Q: What does DFT-LDA give for monoclinic MgLaAgP2 [Cm, #8]?
A: The atomic volume is 21.1 Å³ per atom.

Q: What does r²SCAN give for orthorhombic ordered Mo0.5W0.5Fe4 [Cmmm, #65]?
A: The atomic volume is 12.4 Å³ per atom.